First-principles data

## hexagonal lithium peroxide in P6₃/mmc, +0.8% equibiaxial strain in (0001)
DFT-LDA results
ΔE vs. the undeformed cell: 0.719 meV atom⁻¹
average in-plane stress (σxx + σyy)/2 (tensile > 0): 1.810 GPa

## SrCaNI in R3m
HLE17 results
theoretical Eg: 2.64 eV

## trigonal ZrHfS₃Te in P3m1, +1% equibiaxial strain in (0001)
rVV10 results
volume: 25.5 Å^3/atom

## monoclinic K₂LiAgThO₄ in Cm
DFT-LDA results
electron effective mass: 0.77 mₑ